First-principles data

Formula & Space group & Case & Method & Result \\
\hline
(010) Au2Cu6Pt4Y surface & Immm & - & DFT-r2SCAN & surface formation energy 1.44 J/m^2 \\
Sb5Se5S2 & C2/m & - & r²SCAN+rVV10 & V/N 27.0 Å³/atom \\
FeO(OH) (iron(III) oxyhydroxide) & P-1 & element: O & r²SCAN+U & formation energy of a surface O vacancy 3.87 eV \\
Sc8YCa3O16 & Pm & - & DFT-r2SCAN & ΔE_f -3.67 eV per atom \\